Calculated properties

Within LDA, cubic MnFeNiGa in No. 216 is found to have a volume of 11.1 Å³/atom.
monoclinic Li3H3ICl2Br3 in No. 8 was studied in GGA-PBEsol, where its mean electronic relative permittivity equals 3.016 and its long-wavelength refractive index (mean over directions) equals 1.737.
Within SevenNet-l3i5 (machine-learned potential), orthorhombic La2InGa3Al4 in No. 38 (+1.6% [001] uniaxial strain, lateral dimensions fixed) (remark: without LO-TO splitting) is found to have a highest zone-center phonon of 262 cm-1.
monoclinic Na2TiCrS4 in No. 10 was studied in GGA-PBEsol (remark: doubtful), where its density of states within about 0.2 eV of the Fermi level equals 0.369 states/eV per atom, its spin polarisation near the Fermi level equals -67.51 % and its largest spin moment on one atom equals 2.535 μB.
3R-niobium disulfide in No. 160 was studied in optB88-vdW, where its volume equals 19.9 Å³/atom.
Within GGA-PBEsol, rhombohedral MnCo4Ga3 in No. 166 (biaxial ε_∥ = -1.2%, (0001) plane) is found to have a volume of 11.2 Å³/atom.
Within r²SCAN, hexagonal ScZr2Ge6 in No. 191 is found to have a volume of 19.0 Å³/atom.
Mg3BiI3 in Pm was studied in PET-OMat-S (machine-learned potential) (remark: without LO-TO splitting), where its highest zone-center phonon equals 274 cm-1.
Within HSE, rhombohedral MoTe3S8 in No. 166 is found to have a density of states within about 0.4 eV of the Fermi level of 0.170 states/eV per atom, a spin polarisation near the Fermi level of 99.07 % and a largest spin moment on one atom of 1.721 μB.
Within PET-OMat-S (machine-learned potential), monoclinic CoIr3Ni in No. 8 is found to have a shear modulus (Hill average) of 141.2 GPa, a Young's modulus (Hill average) of 355.3 GPa, a highest zone-centre vibration of the computed cell of 223.8 cm⁻¹, an energy of mixing from Ir4Ni and Co4Ni in the I4/m structure of 2.762 meV/atom, a Poisson's ratio (Hill average) of 0.258 and a longitudinal speed of sound in a polycrystal of 4.962 km/s.
monoclinic CaPbCdO2Cl2 in No. 8 was studied in GGA-PBEsol, where its electron effective mass equals 0.86 m_e.
Within r2SCAN+SOC, trigonal In5AlAs6 in No. 156 is found to have a volume of 27.5 Å³/atom.
Within GGA-PBEsol, WNb2CN2 in Amm2 is found to have a density of states within about 0.2 eV of the Fermi level of 0.127 states/eV per atom, a shear modulus (Hill average) of 243.2 GPa, a Young's modulus (Hill average) of 594.5 GPa, a Drude plasma energy (mean over directions) of 1.730 eV, a resistivity times mean free path, ρλ (mean over directions) of 52.51 10⁻¹⁶ Ω m² and a Poisson's ratio (Hill average) of 0.222.
Within r2SCAN+D3(BJ)-ATM, monoclinic Sr4P2ClBr in No. 10 (remark: without LO-TO splitting) is found to have a highest zone-center phonon of 274 cm-1.
Within rVV10, Sn3S5Te in P31m is found to have an elastic constant C33 of 29.57 GPa, an elastic constant C44 of 9.15 GPa and a Poisson's ratio (Hill average) of 0.278.
tetragonal europium dicarbide in No. 139 (biaxial ε_∥ = +3%, (001) plane) was studied in PBEsol+U (remark: doubtful: the result may owe much to the strain of another method's geometry), where its density of states within about 0.2 eV of the Fermi level equals 0.591 states/eV per atom, its mean Fermi velocity equals 1.573 10⁵ m/s, its spin polarisation near the Fermi level equals 86.78 % and its largest spin moment on one atom equals 6.599 μB.
monoclinic Ag3BiS4 in No. 12 was studied in r²SCAN, where its density of states within about 0.2 eV of the Fermi level equals 0.375 states/eV per atom.
half-Heusler TiRhSb in No. 216 was studied in HSE, where its electron effective mass equals 0.98 m_e.
Within MACE-MPA-0 (machine-learned potential), Ta2CrCo in Fm-3m is found to have a lowest optical phonon at the zone centre (negative if imaginary) of 156.7 cm⁻¹.
Within PBEsol+D3, monoclinic Bi2Si2O7 in No. 12 (remark: doubtful: it includes the strain energy of another functional's geometry) is found to have a formation energy of -2.13 eV/atom.
Within r2SCANh, tetragonal Pb4S3Se in No. 123 is found to have a theoretical smallest direct gap of 0.945 eV.
Cd4Se3S in Amm2 was studied in r²SCAN, where its mean distance from Se to its 4 nearest neighbours equals 2.654 Å.
Within r²SCAN, tetragonal NaMg2AlS4 in No. 121 (biaxial ε_∥ = +2.4%, (100) plane) is found to have a theoretical band gap of 3.86 eV.
trigonal BeCd3Te4 in No. 156 was studied in r²SCAN, where its volume equals 32.1 Å³/atom.